Computed values

## AlCl/Rh(211) adsorption system
detailed balance with unit sticking on RPBE//rev-vdW-DF2 results
remark: the same calculation in rev-vdW-DF2 missed its lab check on binding energies
common logarithm of the desorption rate coefficient k_des in s⁻¹ at 200 °C: -20.7
common logarithm of the desorption rate coefficient k_des in s⁻¹ at 300 °C: -14.4
common logarithm of the desorption rate coefficient k_des in s⁻¹ at 400 °C: -9.9

## CO2_ad on N-term. ε-TaN(10-11)
detailed balance with unit sticking on optB88-vdW//rev-vdW-DF2 results
remark: the same calculation in rev-vdW-DF2 missed its lab check on binding energies
common logarithm of the desorption rate coefficient k_des in s⁻¹ at 200 °C: -10.8
common logarithm of the desorption rate coefficient k_des in s⁻¹ at 300 °C: -6.0
common logarithm of the desorption rate coefficient k_des in s⁻¹ at 400 °C: -2.6

## SiH3CH2CHCH2 on the Si-terminated IrSi(011) surface (axes b < a < c)
detailed balance with unit sticking on optB88-vdW//rev-vdW-DF2 results
remark: the same calculation in rev-vdW-DF2 missed its lab check on binding energies; a pose with a barely broken bond is lower; some starts fell apart, so it may be short-lived
common logarithm of the desorption rate coefficient k_des in s⁻¹ at 200 °C: 6.3
common logarithm of the desorption rate coefficient k_des in s⁻¹ at 300 °C: 8.4
common logarithm of the desorption rate coefficient k_des in s⁻¹ at 400 °C: 9.8

## Al(CH2CHCH2)(C2H5)2 adsorbed on Al/Co-terminated CoAl(110)
detailed balance with unit sticking on rev-vdW-DF2 results
remark: this method missed its lab check on binding energies; a bond is so stretched that an adsorbate may be little more than its pieces
common logarithm of the desorption rate coefficient k_des in s⁻¹ at 200 °C: -11.6
common logarithm of the desorption rate coefficient k_des in s⁻¹ at 300 °C: -6.4
common logarithm of the desorption rate coefficient k_des in s⁻¹ at 400 °C: -2.8

## NO on a tetragonal MoSi2(110) surface terminated by both Mo and Si atoms
detailed balance with unit sticking on optB88-vdW//rev-vdW-DF2 results
remark: the same calculation in rev-vdW-DF2 missed its lab check on binding energies; some starts fell apart, so it may be short-lived
common logarithm of the desorption rate coefficient k_des in s⁻¹ at 200 °C: -16.2
common logarithm of the desorption rate coefficient k_des in s⁻¹ at 300 °C: -10.4
common logarithm of the desorption rate coefficient k_des in s⁻¹ at 400 °C: -6.3

## CH3NC(CH3)NCH2 adsorbed on the Al-terminated θ-CuAl2(001) surface
detailed balance with unit sticking on RPBE//rev-vdW-DF2 results
remark: the same calculation in rev-vdW-DF2 missed its lab check on binding energies
common logarithm of the desorption rate coefficient k_des in s⁻¹ at 200 °C: -4.4
common logarithm of the desorption rate coefficient k_des in s⁻¹ at 300 °C: -0.4
common logarithm of the desorption rate coefficient k_des in s⁻¹ at 400 °C: 2.5

## WOF2 adsorbed on Si-terminated tetragonal WSi2(112)
detailed balance with unit sticking on optB88-vdW//rev-vdW-DF2 results
remark: the same calculation in rev-vdW-DF2 missed its lab check on binding energies; some starts fell apart, so it may be short-lived
common logarithm of the desorption rate coefficient k_des in s⁻¹ at 200 °C: -17.3
common logarithm of the desorption rate coefficient k_des in s⁻¹ at 300 °C: -11.1
common logarithm of the desorption rate coefficient k_des in s⁻¹ at 400 °C: -6.8

## H2O adsorbed on Al-terminated Al3Ti(110)
detailed balance with unit sticking on RPBE//rev-vdW-DF2 results
remark: the same calculation in rev-vdW-DF2 missed its lab check on binding energies
common logarithm of the desorption rate coefficient k_des in s⁻¹ at 200 °C: 13.3
common logarithm of the desorption rate coefficient k_des in s⁻¹ at 300 °C: 13.5
common logarithm of the desorption rate coefficient k_des in s⁻¹ at 400 °C: 13.7

## N2 adsorbate on a Sc/Si-terminated ScSi(010) slab (bulk axes c < a < b)
detailed balance with unit sticking on rev-vdW-DF2 results
remark: this method missed its lab check on binding energies
common logarithm of the desorption rate coefficient k_des in s⁻¹ at 200 °C: 8.2
common logarithm of the desorption rate coefficient k_des in s⁻¹ at 300 °C: 9.5
common logarithm of the desorption rate coefficient k_des in s⁻¹ at 400 °C: 10.4

## AlCl3/Al3Sc(111) with mixed Al/Sc termination
detailed balance with unit sticking on rev-vdW-DF2 results
remark: this method missed its lab check on binding energies
common logarithm of the desorption rate coefficient k_des in s⁻¹ at 200 °C: -2.6
common logarithm of the desorption rate coefficient k_des in s⁻¹ at 300 °C: 0.6
common logarithm of the desorption rate coefficient k_des in s⁻¹ at 400 °C: 2.8

## BHCl2/Ni(111) adsorption system
detailed balance with unit sticking on optB88-vdW//rev-vdW-DF2 results
remark: the same calculation in rev-vdW-DF2 missed its lab check on binding energies
common logarithm of the desorption rate coefficient k_des in s⁻¹ at 200 °C: 2.1
common logarithm of the desorption rate coefficient k_des in s⁻¹ at 300 °C: 4.7
common logarithm of the desorption rate coefficient k_des in s⁻¹ at 400 °C: 6.4

## C2H4 adsorbed on Co/Si-terminated CoSi(100)
detailed balance with unit sticking on optB88-vdW//rev-vdW-DF2 results
remark: the same calculation in rev-vdW-DF2 missed its lab check on binding energies
common logarithm of the desorption rate coefficient k_des in s⁻¹ at 200 °C: 3.5
common logarithm of the desorption rate coefficient k_des in s⁻¹ at 300 °C: 5.7
common logarithm of the desorption rate coefficient k_des in s⁻¹ at 400 °C: 7.2

## HF/Mo(111) adsorption system
detailed balance with unit sticking on RPBE//rev-vdW-DF2 results
remark: the same calculation in rev-vdW-DF2 missed its lab check on binding energies
common logarithm of the desorption rate coefficient k_des in s⁻¹ at 200 °C: 11.9
common logarithm of the desorption rate coefficient k_des in s⁻¹ at 300 °C: 12.3
common logarithm of the desorption rate coefficient k_des in s⁻¹ at 400 °C: 12.6

## HCN adsorbate on the mixed molybdenum/nitrogen termination of beta-Mo2N(001)
detailed balance with unit sticking on rev-vdW-DF2 results
remark: this method missed its lab check on binding energies
common logarithm of the desorption rate coefficient k_des in s⁻¹ at 200 °C: -8.5
common logarithm of the desorption rate coefficient k_des in s⁻¹ at 300 °C: -4.1
common logarithm of the desorption rate coefficient k_des in s⁻¹ at 400 °C: -1.0

## AlH2Cl/Cu(111) adsorption system
detailed balance with unit sticking on optB88-vdW//rev-vdW-DF2 results
remark: the same calculation in rev-vdW-DF2 missed its lab check on binding energies
common logarithm of the desorption rate coefficient k_des in s⁻¹ at 200 °C: 0.9
common logarithm of the desorption rate coefficient k_des in s⁻¹ at 300 °C: 3.6
common logarithm of the desorption rate coefficient k_des in s⁻¹ at 400 °C: 5.5

## Ir(CH2CHCHCH2)Cp adsorbed on Ir(211)
detailed balance with unit sticking on RPBE//rev-vdW-DF2 results
remark: the same calculation in rev-vdW-DF2 missed its lab check on binding energies
common logarithm of the desorption rate coefficient k_des in s⁻¹ at 200 °C: -0.8
common logarithm of the desorption rate coefficient k_des in s⁻¹ at 300 °C: 2.6
common logarithm of the desorption rate coefficient k_des in s⁻¹ at 400 °C: 5.0

## cyclic CH2CH2CH2CH2CH2 adsorbed on the Co(0001) surface
detailed balance with unit sticking on r²SCAN+rVV10//rev-vdW-DF2 results
remark: the same calculation in rev-vdW-DF2 missed its lab check on binding energies
common logarithm of the desorption rate coefficient k_des in s⁻¹ at 200 °C: 9.5
common logarithm of the desorption rate coefficient k_des in s⁻¹ at 300 °C: 10.5
common logarithm of the desorption rate coefficient k_des in s⁻¹ at 400 °C: 11.2

## AlF adsorbed on Al/Ir-terminated IrAl(110)
detailed balance with unit sticking on rev-vdW-DF2 results
remark: this method missed its lab check on binding energies
common logarithm of the desorption rate coefficient k_des in s⁻¹ at 200 °C: -17.1
common logarithm of the desorption rate coefficient k_des in s⁻¹ at 300 °C: -11.4
common logarithm of the desorption rate coefficient k_des in s⁻¹ at 400 °C: -7.4

## NH3 adsorbed on the Al-terminated (110) surface of γ-TiAl
detailed balance with unit sticking on optB88-vdW//rev-vdW-DF2 results
remark: the same calculation in rev-vdW-DF2 missed its lab check on binding energies
common logarithm of the desorption rate coefficient k_des in s⁻¹ at 200 °C: 6.6
common logarithm of the desorption rate coefficient k_des in s⁻¹ at 300 °C: 8.0
common logarithm of the desorption rate coefficient k_des in s⁻¹ at 400 °C: 9.0

## N2 adsorbate on Si-terminated RhSi(011) with the MnP structure (lattice axes b < a < c)
detailed balance with unit sticking on rev-vdW-DF2 results
remark: this method missed its lab check on binding energies
common logarithm of the desorption rate coefficient k_des in s⁻¹ at 200 °C: 12.2
common logarithm of the desorption rate coefficient k_des in s⁻¹ at 300 °C: 12.3
common logarithm of the desorption rate coefficient k_des in s⁻¹ at 400 °C: 12.3

## SiF(CH3)3/W(110) adsorption system
detailed balance with unit sticking on optB88-vdW//rev-vdW-DF2 results
remark: the same calculation in rev-vdW-DF2 missed its lab check on binding energies
common logarithm of the desorption rate coefficient k_des in s⁻¹ at 200 °C: 9.7
common logarithm of the desorption rate coefficient k_des in s⁻¹ at 300 °C: 10.7
common logarithm of the desorption rate coefficient k_des in s⁻¹ at 400 °C: 11.4

## RuF5 adsorbed on Ru(0001)
detailed balance with unit sticking on RPBE//rev-vdW-DF2 results
remark: the same calculation in rev-vdW-DF2 missed its lab check on binding energies
common logarithm of the desorption rate coefficient k_des in s⁻¹ at 200 °C: -11.1
common logarithm of the desorption rate coefficient k_des in s⁻¹ at 300 °C: -6.0
common logarithm of the desorption rate coefficient k_des in s⁻¹ at 400 °C: -2.5

## Si2Cl6/Ti5Si3(0001) with mixed Si/Ti termination
detailed balance with unit sticking on r²SCAN+rVV10//rev-vdW-DF2 results
remark: the same calculation in rev-vdW-DF2 missed its lab check on binding energies; run without spin, with rev-vdW-DF2's change with spin added; the program warned about an electronic state; some starts fell apart, so it may be short-lived
common logarithm of the desorption rate coefficient k_des in s⁻¹ at 200 °C: 5.7
common logarithm of the desorption rate coefficient k_des in s⁻¹ at 300 °C: 7.7
common logarithm of the desorption rate coefficient k_des in s⁻¹ at 400 °C: 9.0

## MoOI3 adsorbed on the (110) facet of Mo3Si with Si as the terminating layer
detailed balance with unit sticking on RPBE//rev-vdW-DF2 results
remark: the same calculation in rev-vdW-DF2 missed its lab check on binding energies
common logarithm of the desorption rate coefficient k_des in s⁻¹ at 200 °C: -0.3
common logarithm of the desorption rate coefficient k_des in s⁻¹ at 300 °C: 3.1
common logarithm of the desorption rate coefficient k_des in s⁻¹ at 400 °C: 5.5